DFT results

| crystal | space group | system | theory | remark | calculated widest gap near the Fermi level [eV] | calculated gap between filled and empty levels [eV] | experiment |
|---|---|---|---|---|---|---|---|
| diamond cubic Si | Fd-3m | Pb substituting for Si, 1 in 54 | DFT-HSE06 | doubtful: the k-mesh, or the interpolation on it, may be too coarse | 1.210 | 1.210 | undoped Si (adamantine, Fd-3m): band gap = 1.12 eV (300 K) |